[rev-vdW-DF2] splitting of chemisorbed CH2N into adsorbed HCN and a hydrogen adatom on Si-terminated C54-type TiSi2(111) (remark: not checked against measurements): reaction energy at infinite separation of the adsorbed species = 0.12 eV